{"formula": "CsCl-type TlBr", "sg": "Pm-3m", "case": "on the r2SCAN+rVV10 structure", "xc": "r²SCANh", "calculated band gap E_g [eV]": 2.69, "experimental value": "band gap = 2.66 eV (CsCl structure, 4.2 K, indirect, X6+ to R6-)"}
{"formula": "lithium trivanadate", "sg": "P21/m, no. 11", "xc": "PBE+U", "remark": "the highest of several in any direction", "long-wavelength LO phonon frequency ω_LO [cm-1]": 1026}